We ran DFT-PBEsol on BaNi2As2 (#12) and found that its density of states within about 0.4 eV of the Fermi level is 0.693 states/eV per atom.

When HfZrSO (P3m1) (1 + 1 superlattice) is calculated with MACE-MPA-0+D3(BJ) (machine-learned potential), the highest zone-centre vibration of the computed cell is 340.1 cm⁻¹.